Calculated properties

We ran r²SCAN on O vacancy with added F near the amorphous Al2O3/amorphous SiO2 interface (1.2 Å into the amorphous Al2O3 from interface 1) (remark: one site in one model; not checked against measurements) and found that its binding energy relative to interstitial F 5.1 Å into amorphous Al2O3, bound positive, Fermi level at the amorphous Al2O3 conduction band edge is -1.33 eV.